{"compound": "CH₂CHOH adsorbed on the W(110) surface", "method": "rev-vdW-DF2", "d(O–H) in the adsorbate [angstrom]": 0.98}
{"compound": "hydroxylated wurtzite ZnO(0001) with a bridging OH density of 5.6 × 10¹⁴ cm⁻²", "system": "surface O atom (bonded to H and Zn; accepting an H bond from O; 0.2 Å above the adsorbate-free surface's top heavy atom) beside the adsorbed product of the step O-H* + ZrCl4 → O-ZrCl3* + HCl, coverage = 0.92/nm2", "method": "PBEsol ΔSCF on r2SCAN+rVV10 geometries", "remark": "its lab check passed, but had no case like this; the slab has an unscreened polarization field; the slab's own field lowers the top's lines by roughly 0.2 eV against the substrate's; the product may have lower forms", "O 1s binding energy (referenced to the vacuum level of the adsorbate-free surface, calibrated to one measured line) [eV]": 534.22, "oxygen 1s core-electron binding energy shift (ΔCEBE) from the same level in the substrate [eV]": 0.70}
{"compound": "gaseous Mo(CO)4(CNMe)", "system": "name: tetracarbonyl(methyl isocyanide)molybdenum", "method": "binary-encounter-Bethe (BEB) theory on Hartree-Fock orbitals with an ωB97M-V threshold", "remark": "not checked against measurements; Hartree-Fock's electronic state may differ from DFT's", "maximum total EI cross section [Å²]": 22.4, "incident electron energy at maximum ionization cross section [eV]": 84}
{"compound": "SiO₂ on (110)-oriented Si", "system": "O atom (bonded to 2 Si at 1.61 to 1.65 Å with an angle of 135°; 3.3 Å from the defect's centre; 0.5 Å into the amorphous SiO2 from the interface) at a Si dangling bond (backed by three Si, a centre of the Pb family) (charge 0; spin moment 1 μB; 1.0 Å into the Si from the interface) in a stack", "method": "r2SCAN ΔSCF on HSE06 geometries", "remark": "atoms' shifts narrowly missed their lab check; one small model of the interface; the mean of any spin-split line", "O 1s binding energy shift relative to the average inside the defect-free amorphous SiO₂ [eV]": -1.02}
{"compound": "α-cristobalite SiO2(101) with 4.9 single silanols per nm²", "system": "C atom (in CH3Cl3Mo; bonded to 3 H and Mo) of the adsorbed product of the step O-MoCl4* + AlMe3 → O-MoMeCl3* + AlMe2Cl (earlier: MoCl5 binds at O-H and loses Cl as HCl), coverage 0.61 per nm²", "method": "r2SCAN+rVV10", "remark": "the product may have lower forms", "C-H bond length (min) [angstrom]": 1.09, "largest bond length d(C–H) [angstrom]": 1.10, "interatomic distance between bonded C and Mo atoms [angstrom]": 2.09, "perpendicular height above the outermost heavy atom of the adsorbate-free substrate [angstrom]": 2.7}
{"compound": "organosilicate glass (SiCOH) with one methyl group to each Si (modelled as Si22C22O33H66)", "system": "reaction Si-CH3 + H2 → Si-H + CH4 of one molecule with one Si-CH3 bond, at one 1.84 Å bond picked as typical, with the attacked Si bonded to 3 O and 1 C, and the leaving C to 3 H and 1 Si at angles of 110°, 111° and 113° to the bond, with the molecule beside it, before it reacts", "method": "r2SCAN+rVV10", "remark": "the glass is a bond-switching model", "Si(attacked)–C(leaving) distance [angstrom]": 1.84, "Si–H distance (attacked atom to the molecule's attacking atom) [angstrom]": 3.74, "d(H_attacking–H_transferred) [angstrom]": 0.74, "leaving C–transferred H separation [angstrom]": 3.32}
{"compound": "Si₂H₆ adsorbed on clean cubic TaN(100) (distorted)", "system": "coverage 0.65 × 10¹⁴ cm⁻², molecular state", "method": "r2SCAN+rVV10", "remark": "this method missed its lab check; distant slab atoms move, so it may depend on the cell's size; the thin slab distorts; the surface is metastable, as it has a lower form; at best metastable, as a reacted form is lower in r2SCAN+rVV10", "adsorbate binding energy E_b (more negative = stronger binding) [eV]": -1.51}
{"compound": "gas-phase ligand exchange BCl3 + Al(N(CH3)2)3 → BCl2N(CH3)2 + Al(N(CH3)2)2Cl", "method": "ωB97M-V//ωB97X-D3(BJ)", "remark": "not checked against measurements", "H(products) − H(reactants) at 298 K [kJ/mol]": -148.7, "ΔG of reaction at 100 °C and 1 bar [kJ/mol]": -156.1, "ΔG of reaction at 200 °C and 1 bar [kJ/mol]": -158.1, "ΔG of reaction at 300 °C and 1 bar [kJ/mol]": -160.1, "ΔG of reaction at 400 °C and 1 bar [kJ/mol]": -162.0}
{"compound": "gaseous trifluoroacetylacetone (enol) (Htfac)", "system": "C atom (bonded to H and 2 C), isolated molecule", "method": "HSE06 ΔSCF on r2SCAN+rVV10 geometries", "C 1s XPS binding energy on the vacuum scale with single-line experimental calibration [eV]": 290.95, "XPS chemical shift of C 1s vs. C bonded to 4 H in CH₄(g) [eV]": 0.11}
{"compound": "aluminum", "system": "W at a substitutional site", "method": "RPBE", "remark": "the same calculation in PBEsol missed its lab check", "relaxation volume [Å3]": -5.4, "dE_f/dε for biaxial strain in the (111) plane, tension positive [meV/%]": 27, "dE_f/dε (uniaxial stress ∥ [100], tensile ε > 0) [meV/%]": 7}
{"compound": "wz-Al₀.₈₃Sc₀.₁₇N with a cation-site Gd concentration of 12.5%", "system": "fully relaxed, one Al₃₄Sc₈Gd₆N₄₈ SQS, uniform switching through the layered hexagonal (P6_3/mmc) structure", "method": "r2SCAN+rVV10", "remark": "4f levels left out", "volume per cation at the transition state [Å3]": 22.65, "c/a ratio in the transition-state geometry": 1.273, "calculated band gap (at the transition state) [eV]": 1.9}
{"compound": "gas-phase fragmentation of MoSF⁺ to F⁺ and neutral MoS", "method": "ωB97M-V//ωB97X-D3(BJ)", "remark": "not checked against measurements", "D(0 K) [eV]": 14.66}
{"compound": "initially clean α-Al₂O₃(0001) surface after adsorption of 7.3 HBr molecules per nm²", "system": "removal of one surface atom as H2O(g), 1.37 nm^2 surface supercell", "method": "r2SCAN+rVV10", "remark": "not checked against measurements; a rebuilt layer, which a real surface needn't reach; an upper bound", "removal energy of the most easily removed site found, with surface species providing any ligands [eV]": 2.21}
{"compound": "wurtzite GaN with Mg on 25% of the cation sites and Ge on 25% of the cation sites", "system": "stress-free, one quasi-random Ga24Mg12Ge12N48 cell", "method": "LDA", "remark": "not checked against measurements", "lattice constant a [angstrom]": 3.186, "lattice parameter c [angstrom]": 5.149}
{"compound": "V_O containing one H in amorphous In_1Ga_1Zn_4O_x", "system": "mean of the values at the individual sites", "method": "r2SCAN + transition-state theory", "remark": "a learned potential made the glass; not checked against measurements; in r2SCAN it would probably ionise first at some sites", "log10 rate constant (s⁻¹) at 100 °C for M–H → M′–H transfer over the lowest barrier, q = +1": -10.8, "log10 rate constant (s⁻¹) at 250 °C for M–H → M′–H transfer over the lowest barrier, q = +1": -3.9, "log10 rate constant (s⁻¹) at 400 °C for M–H → M′–H transfer over the lowest barrier, q = +1": -0.1}
{"compound": "O₂ on Si₀.₅Ge₀.₅(100) whose Si–Ge dimers carry OH on Si and H on Ge, alternating sides along the row", "system": "coverage 0.82 × 10¹⁴ cm⁻², molecular state", "method": "r2SCAN+rVV10", "remark": "the gap nearly closes, so it's sensitive to the cell and method; one random arrangement of the alloy; at best metastable, as a reacted form is lower in r2SCAN+rVV10; a bond of the surface opens", "dispersion component of the adsorption energy from the nonlocal correlation functional [eV]": -0.17, "zero-point vibrational energy difference upon adsorption [eV]": 0.06, "highest harmonic ν̃ of the adsorbate [cm^-1]": 792}
{"compound": "O impurity at the Σ9 (221)[11̄0] symmetric tilt grain boundary in face-centered cubic Cu", "system": "solute concentration at the boundary of 1 atom/0.77 nm²", "method": "PBEsol", "remark": "the same calculation in r2SCAN missed its lab check", "min E_seg vs. interstitial solute in bulk Cu (E_seg < 0: segregation favored) [eV]": -0.98}
{"compound": "cubic ruthenium aluminide", "space_group": "Pm3̄m, #221", "system": "Ru substituting for Al at the (112) antiphase boundary, R = 1/2[111̄], after in-plane sliding away from the ideal structure", "method": "RPBE on r2SCAN geometries", "remark": "not checked against measurements; the guest's magnetic state differs between sites; may be too low, as whole planes slid", "segregation energy at the site closest to the fault plane (negative = bound) [eV]": -0.983}
{"compound": "an In vacancy with added H near the interface of amorphous Al2O3 on amorphous In3GaZn2O8", "system": "2.3 Å into the amorphous In3GaZn2O8 from interface 1", "method": "TASK", "remark": "one site in one model; one charge is only metastable; the glass itself may hold the carrier; the passivant doesn't stay bonded at the defect; the defect moves or rebonds away from this site; includes a wider rearrangement of the stack; its depth differs with its charge; the same calculation in HSE06 missed its lab check", "E_t − E_v (+3/+2), a-In₃GaZn₂O₈ [eV]": -0.42}
{"compound": "rock-salt TiC", "space_group": "Fm-3m", "system": "Zn on Ti's site", "method": "r2SCAN", "remark": "not checked against measurements", "elastic dipole P, with P_ij = P δ_ij (positive for expansion of the host) [eV]": 3.0}
{"compound": "a-HfO₂ with a surface OH coverage of 6.7 per nm²", "system": "reaction O-H* + HfCp(NMe2)3 → O-Hf(C5H5)(NMe2)2* + HNMe2 (HfCp(NMe2)3 = (cyclopentadienyl)tris(dimethylamido)hafnium) at a full inhibitor layer of (dimethylamino)trimethylsilane (bound by SiMe3(NMe2) + H* → SiC3H9* + C2H7N; 2.5 per nm²), 1.19 nm² supercell, gas pressure 10 Pa", "method": "transition-state theory on r2SCAN+rVV10", "remark": "not checked against measurements; a surface atom is drawn up, over an unknown barrier; an unconfirmed saddle; one patch of a glass that a learned potential made; with estimated vibrations", "Arrhenius activation energy E_a with the adsorbed state as initial state, T = 250 °C [eV]": 2.00, "log10 of the prefactor of the reaction from the adsorbed state in s⁻¹ at 250 °C": 8.1, "log10(k/s⁻¹) from the adsorbed state at 250 °C": -11.2, "common logarithm of the rate coefficient for the reverse process (per second) at 250 °C": 6.4, "log10 γ (γ = reaction probability per collision) at 250 °C": -23.1}
{"compound": "amorphous Ga2O3", "system": "Ga atom (neighbours O at 1.86, 1.92, 1.93 and 2.07 Å; H at 1.62 Å; nearest metal Ga at 2.95 Å; 1.62 Å from the defect) at an O vacancy holding one H (charge +1; as H on metal; the missing O was bonded to 3 Ga; nearest metals Ga at 1.7 Å, Ga at 2.0 Å, Ga at 2.0 Å, Ga at 2.9 Å and Ga at 3.1 Å)", "method": "LAK on r2SCAN geometries", "remark": "such values missed their lab check; a learned potential made the glass", "C_Q(⁷¹Ga) [MHz]": -13.5, "electric field gradient asymmetry parameter": 0.43}
{"compound": "pristine (112̄0) facet of GaN", "system": "reaction AlCH3(g) → AlCH3* (adsorption of a growth species), slab area 1.14 nm² per cell", "method": "HSE06-D3(BJ)//r2SCAN+rVV10", "remark": "its k-points omit Γ, so the gap may be too wide", "calculated gap of the thin slab with its surface states (before adsorption) [eV]": 3.94, "highest occupied level of the slab (before adsorption, relative to vacuum) [eV]": -6.65, "lowest unoccupied level of the slab (before adsorption, relative to vacuum) [eV]": -2.70, "calculated gap of the thin slab with its surface states (with the molecule adsorbed) [eV]": 3.26, "highest occupied level of the slab (with the molecule adsorbed, relative to vacuum) [eV]": -5.41, "lowest unoccupied level of the slab (with the molecule adsorbed, relative to vacuum) [eV]": -2.16}
{"compound": "cubic rhodium metal", "space_group": "Fm3̄m, #225", "system": "unsupported 0.19-nm-thick nanosheet with (100) faces, made, 1 monolayer", "method": "RPBE on rescaled r2SCAN geometries", "remark": "not checked against measurements", "excess energy with respect to bulk at 0 K [eV/atom]": 2.055, "surface excess energy based on nominal area at 0 K [J/m2]": 2.22}